First-principles data

| Compound | Space group | Functional | Result |
|---|---|---|---|
| C<sub>2</sub>H<sub>12</sub>Cl<sub>4</sub>N<sub>6</sub>Zn | #2 | r2SCAN+rVV10 | electrons per atom (filled shells, Zn 3d) 10; band centre from the valence band top (filled shells, Zn 3d) -4.74 eV; electrons per atom (filled shells, C 2p) 1.8; band centre from the valence band top (filled shells, C 2p) -6.16 eV; electrons per atom (filled shells, N 2p) 4.2; band centre from the valence band top (filled shells, N 2p) -5.02 eV |
| Zr<sub>5</sub>InBi<sub>3</sub> intermetallic | #193 | DFT (r2SCAN) | electrons per atom (filled shells, Zr 4d) 3.2; band centre from the Fermi level (filled shells, Zr 4d) -2.04 eV; electrons per atom (filled shells, In 5s) 1.1; band centre from the Fermi level (filled shells, In 5s) -6.38 eV; electrons per atom (filled shells, In 5p) 2.3; band centre from the Fermi level (filled shells, In 5p) -2.91 eV |
| Ce2Te5 | Cmcm | r2SCAN+rVV10 | electrons per atom (filled shells, Ce 5d) 2.0; electrons per atom (filled shells, Ce 4f) 1.2; band centre from the Fermi level (filled shells, Ce 4f) -0.56 eV; electrons per atom (filled shells, Te 5s) 1.8; band centre from the Fermi level (filled shells, Te 5s) -11.24 eV; electrons per atom (filled shells, Te 5p) 4.2 |
| Ba<sub>3</sub>Cu<sub>3</sub>Sc<sub>3</sub>InO<sub>12</sub> | #23 | r2SCAN+U | electrons per atom (filled shells, Ba 5p) 5.9; band centre from the valence band top (filled shells, Ba 5p) -11.46 eV; electrons per atom (filled shells, Cu 3d) 9.3; band centre from the valence band top (filled shells, Cu 3d) -4.01 eV; electrons per atom (filled shells, Sc 3d) 1.3; band centre from the valence band top (filled shells, Sc 3d) -2.76 eV |
| Hf4NiGe | I422 | DFT (r2SCAN) | electrons per atom (filled shells, Ge 4p) 3.1; band centre from the Fermi level (filled shells, Ge 4p) -3.37 eV |
| K2HfTiO5 | Cmc21 | DFT (r2SCAN) | electrons per atom (filled shells, K 3p) 6.0; band centre from the valence band top (filled shells, K 3p) -11.67 eV; electrons per atom (filled shells, Hf 5d) 1.7; band centre from the valence band top (filled shells, Hf 5d) -2.57 eV; electrons per atom (filled shells, Ti 3d) 2.0; band centre from the valence band top (filled shells, Ti 3d) -2.63 eV |
| Cu<sub>8</sub>Zn<sub>2</sub>Ga intermetallic | #12 | DFT (r2SCAN) | electrons per atom (filled shells, Cu 3d) 9.8; band centre from the Fermi level (filled shells, Cu 3d) -3.27 eV; electrons per atom (filled shells, Zn 3d) 10; band centre from the Fermi level (filled shells, Zn 3d) -7.76 eV; electrons per atom (filled shells, Ga 4s) 1.4; band centre from the Fermi level (filled shells, Ga 4s) -7.12 eV |
| ZrCuAu intermetallic | #107 | DFT (r2SCAN) | electrons per atom (filled shells, Zr 4d) 3.2; band centre from the Fermi level (filled shells, Zr 4d) -2.78 eV; electrons per atom (filled shells, Cu 3d) 9.7; band centre from the Fermi level (filled shells, Cu 3d) -3.47 eV; electrons per atom (filled shells, Au 5d) 9.5; band centre from the Fermi level (filled shells, Au 5d) -5.73 eV |
| calcium ruthenium rhodium arsenide CaRuRhAs<sub>2</sub> | #119 | DFT (r2SCAN) | electrons per atom (filled shells, As 4p) 3.7; band centre from the Fermi level (filled shells, As 4p) -4.66 eV |
| Ni<sub>3</sub>Al<sub>2</sub> intermetallic | #194 | DFT (r2SCAN) | electrons per atom (filled shells, Ni 3d) 8.9; band centre from the Fermi level (filled shells, Ni 3d) -2.10 eV; electrons per atom (filled shells, Al 3p) 2.2; band centre from the Fermi level (filled shells, Al 3p) -3.81 eV |
| Y<sub>4</sub>Ir<sub>4</sub>Ga intermetallic | #12 | DFT (r2SCAN) | electrons per atom (filled shells, Y 4d) 2.0; band centre from the Fermi level (filled shells, Y 4d) -2.58 eV; electrons per atom (filled shells, Ir 5d) 8.1; band centre from the Fermi level (filled shells, Ir 5d) -2.74 eV; electrons per atom (filled shells, Ga 4s) 1.2; band centre from the Fermi level (filled shells, Ga 4s) -7.28 eV |
| CaMgAg<sub>4</sub>In<sub>2</sub> intermetallic | #166 | DFT (r2SCAN) | electrons per atom (filled shells, Ag 4d) 9.8; band centre from the Fermi level (filled shells, Ag 4d) -5.32 eV; electrons per atom (filled shells, In 5s) 1.5; band centre from the Fermi level (filled shells, In 5s) -5.85 eV; electrons per atom (filled shells, In 5p) 3.1; band centre from the Fermi level (filled shells, In 5p) -2.61 eV |
| ScRhIrGa intermetallic | #47 | DFT (r2SCAN) | electrons per atom (filled shells, Sc 3d) 1.8; band centre from the Fermi level (filled shells, Sc 3d) -3.21 eV; electrons per atom (filled shells, Rh 4d) 8.4; band centre from the Fermi level (filled shells, Rh 4d) -2.83 eV; electrons per atom (filled shells, Ir 5d) 8.1; band centre from the Fermi level (filled shells, Ir 5d) -3.04 eV |
| Zr<sub>3</sub>NiIr<sub>2</sub>Ga<sub>2</sub>Al | #38 | DFT (r2SCAN) | electrons per atom (filled shells, Zr 4d) 3.0; band centre from the Fermi level (filled shells, Zr 4d) -2.79 eV; electrons per atom (filled shells, Ni 3d) 8.9; band centre from the Fermi level (filled shells, Ni 3d) -2.19 eV; electrons per atom (filled shells, Ir 5d) 8.0; band centre from the Fermi level (filled shells, Ir 5d) -3.25 eV |
| PdSbS | Pca21 | DFT (r2SCAN) | electrons per atom (filled shells, S 3p) 4.6; band centre from the Fermi level (filled shells, S 3p) -4.00 eV |
| LiAmSiO<sub>4</sub> | #14 | DFT (r2SCAN) | electrons per atom (filled shells, Am 6d) 1.1; band centre from the valence band top (filled shells, Am 6d) -4.79 eV; electrons per atom (filled shells, Am 5f) 6.2; band centre from the valence band top (filled shells, Am 5f) -0.54 eV; electrons per atom (filled shells, Si 3p) 0.9; band centre from the valence band top (filled shells, Si 3p) -5.78 eV |
| TaNb(PO<sub>4</sub>)<sub>3</sub> | #161 | DFT (r2SCAN) | electrons per atom (filled shells, Ta 5d) 2.0; band centre from the valence band top (filled shells, Ta 5d) -7.80 eV; electrons per atom (filled shells, Nb 4d) 2.6; band centre from the valence band top (filled shells, Nb 4d) -5.70 eV; electrons per atom (filled shells, P 3p) 1.0; band centre from the valence band top (filled shells, P 3p) -8.90 eV |
| La2Cu3Zn6 | P-62m | DFT (r2SCAN) | electrons per atom (filled shells, Zn 3d) 10; band centre from the Fermi level (filled shells, Zn 3d) -7.40 eV |
| SmCo2In | Pmma | DFT (r2SCAN) | electrons per atom (filled shells, In 5p) 2.3; band centre from the Fermi level (filled shells, In 5p) -2.53 eV |
| C30H30O6S2 | C2 | r2SCAN+rVV10 | electrons per atom (filled shells, C 2p) 2.8; band centre from the valence band top (filled shells, C 2p) -4.88 eV; electrons per atom (filled shells, H 1s) 0.7; band centre from the valence band top (filled shells, H 1s) -5.55 eV; electrons per atom (filled shells, O 2p) 4.5; band centre from the valence band top (filled shells, O 2p) -3.60 eV |
| ordered Ba<sub>1.5</sub>Sr<sub>0.5</sub>NF | #8 | DFT (r2SCAN) | electrons per atom (filled shells, Ba 5p) 5.9; band centre from the valence band top (filled shells, Ba 5p) -12.39 eV; electrons per atom (filled shells, N 2p) 4.8; band centre from the valence band top (filled shells, N 2p) -0.32 eV; electrons per atom (filled shells, F 2p) 5.8; band centre from the valence band top (filled shells, F 2p) -5.62 eV |
| europium vanadium fluoride EuVF<sub>6</sub> | #148 | r2SCAN+U | electrons per atom (filled shells, F 2p) 5.6; band centre from the Fermi level (filled shells, F 2p) -4.86 eV |
| calcium bismuth phosphide Ca<sub>3</sub>BiP | #12 | r2SCAN+rVV10 | electrons per atom (filled shells, Bi 6s) 1.8; band centre from the valence band top (filled shells, Bi 6s) -10.25 eV; electrons per atom (filled shells, Bi 6p) 4.9; band centre from the valence band top (filled shells, Bi 6p) -1.66 eV; electrons per atom (filled shells, P 3p) 4.9; band centre from the valence band top (filled shells, P 3p) -1.87 eV |
| GdNbO4 | P2/c | DFT (r2SCAN) | electrons per atom (filled shells, Gd 5d) 1.1; band centre from the valence band top (filled shells, Gd 5d) -2.84 eV; electrons per atom (filled shells, Gd 4f) 7.1; band centre from the valence band top (filled shells, Gd 4f) -2.08 eV; electrons per atom (filled shells, Nb 4d) 2.5; band centre from the valence band top (filled shells, Nb 4d) -3.49 eV |
| BaMg<sub>5</sub>Ag<sub>2</sub> intermetallic | #71 | DFT (r2SCAN) | electrons per atom (filled shells, Ba 5p) 6.0; band centre from the Fermi level (filled shells, Ba 5p) -13.91 eV; electrons per atom (filled shells, Ag 4d) 9.9; band centre from the Fermi level (filled shells, Ag 4d) -5.31 eV |
| GaPTeSe3 | P1 | r2SCAN+rVV10 | electrons per atom (filled shells, Ga 4s) 1.1; band centre from the valence band top (filled shells, Ga 4s) -7.24 eV; electrons per atom (filled shells, Ga 4p) 1.8; electrons per atom (filled shells, P 3p) 3.0; electrons per atom (filled shells, Te 5s) 1.8; band centre from the valence band top (filled shells, Te 5s) -10.48 eV |
| rubidium americium sulfide RbAmS<sub>4</sub> | #125 | r2SCAN+rVV10 | electrons per atom (filled shells, Rb 4p) 6.0; band centre from the Fermi level (filled shells, Rb 4p) -11.04 eV; electrons per atom (filled shells, Am 6d) 2.0; electrons per atom (filled shells, Am 5f) 6.4; band centre from the Fermi level (filled shells, Am 5f) -0.69 eV; electrons per atom (filled shells, S 3p) 4.4 |
| CaLaRh<sub>4</sub>In<sub>2</sub> intermetallic | #187 | DFT (r2SCAN) | electrons per atom (filled shells, La 5d) 2.1; band centre from the Fermi level (filled shells, La 5d) -2.46 eV; electrons per atom (filled shells, La 4f) 0.3; band centre from the Fermi level (filled shells, La 4f) -1.49 eV; electrons per atom (filled shells, Rh 4d) 8.5; band centre from the Fermi level (filled shells, Rh 4d) -1.79 eV |
| CsZn2(BO3)Cl2 | R32, rhombohedral | DFT (r2SCAN) | electrons per atom (filled shells, Cs 5p) 6.0; band centre from the valence band top (filled shells, Cs 5p) -6.36 eV; electrons per atom (filled shells, Zn 3d) 10; band centre from the valence band top (filled shells, Zn 3d) -4.12 eV; electrons per atom (filled shells, B 2p) 1.0; band centre from the valence band top (filled shells, B 2p) -4.36 eV |
| C<sub>3</sub>H<sub>5</sub>N<sub>9</sub>O<sub>3</sub> | #4 | r2SCAN+rVV10 | electrons per atom (filled shells, N 2p) 3.0; band centre from the valence band top (filled shells, N 2p) -3.83 eV |
| A15 Ti<sub>3</sub>Pd | - | DFT (r2SCAN) | electrons per atom (filled shells, Ti 3d) 2.9; band centre from the Fermi level (filled shells, Ti 3d) -1.32 eV; electrons per atom (filled shells, Pd 4d) 9.1; band centre from the Fermi level (filled shells, Pd 4d) -3.94 eV |
| Pd<sub>3</sub>Al<sub>7</sub> intermetallic | #229 | DFT (r2SCAN) | electrons per atom (filled shells, Pd 4d) 9.3; band centre from the Fermi level (filled shells, Pd 4d) -4.48 eV; electrons per atom (filled shells, Al 3p) 2.0; band centre from the Fermi level (filled shells, Al 3p) -3.59 eV |